Computed values

Task: estimate the DFT-r2SCAN result for a (010)-oriented surface of CaPdNiAl5 in Imm2 (thickness t = 10.9 Å).
Answer: specific surface energy 1.4 J/m²

Task: estimate the DFT-r2SCAN result for the (100) surface of Au6AgIn2 in P42/mnm (13.3 Å film).
Answer: specific surface energy 1.0 J/m²

Q: What does r2SCAN+SOC give for a (11-20)-oriented surface of YAgSe2 in P-3m1 (thickness t = 16.1 Å) (remark: doubtful: it includes the strain energy of another functional's geometry)?
A: The specific surface energy is 0.7 J/m².

Task: estimate the LDA (VWN) result for the (001) surface of VNiGe in Pnma (7.0 Å film) (remark: doubtful: it includes the strain energy of another functional's geometry).
Answer: specific surface energy 2.4 J/m²

Task: estimate the DFT-r2SCAN result for a (100)-oriented surface of dirubidium tetrachlorochromate in I4/mmm (thickness t = 5.0 Å).
Answer: specific surface energy 0.2 J/m²

Task: estimate the DFT-PBEsol result for a (110)-oriented surface of Ni4CuAl5 in P4/mmm (thickness t = 8.2 Å).
Answer: specific surface energy 1.7 J/m²

Q: What does DFT (LDA) give for a (100)-oriented surface of Pt5Cu4 in I4/mmm (thickness t = 16.1 Å) (remark: doubtful: it includes the strain energy of another functional's geometry)?
A: The specific surface energy is 2.3 J/m².

Q: What does DFT-r2SCAN give for a (10-10)-oriented surface of hexagonal beryllium nitride (thickness t = 7.4 Å)?
A: The specific surface energy is 1.8 J/m².

Q: What does DFT-r2SCAN give for the (11-20) surface of SrAuAs in P63/mmc (8.9 Å film)?
A: The specific surface energy is 0.8 J/m².

Task: estimate the DFT-r2SCAN result for a (10-10)-oriented surface of MnSn in P6/mmm (thickness t = 7.7 Å).
Answer: specific surface energy 0.9 J/m²

Task: estimate the DFT (LDA) result for a (10-11)-oriented surface of YbHg2 in P6/mmm (thickness t = 10.6 Å) (remark: doubtful: it includes the strain energy of another functional's geometry).
Answer: specific surface energy 0.8 J/m²

Q: What does SevenNet-0 (machine-learned potential) give for the (010) surface of NiCu4Al2 in Cm (3.6 Å film)?
A: The specific surface energy is 1.6 J/m².

Q: What does MACE-MPA-0 (machine-learned potential) give for a (11-20)-oriented surface of CrTiHfN3 in P3m1 (thickness t = 4.6 Å) (remark: not the ground state)?
A: The specific surface energy is 2.4 J/m².

Q: What does r2SCAN+SOC give for a (11-20)-oriented surface of ZrPdAg in P63/mmc (thickness t = 9.4 Å) (remark: doubtful: it includes the strain energy of another functional's geometry)?
A: The specific surface energy is 1.5 J/m².

Q: What does WC give for the (110) surface of SrCd2 in Imma (8.5 Å film)?
A: The specific surface energy is 0.9 J/m².

Task: estimate the r2SCAN+SOC result for the (110) surface of Rb4HfTe4 in I-42m (20.9 Å film) (remark: doubtful: it includes the strain energy of another functional's geometry).
Answer: specific surface energy 0.2 J/m²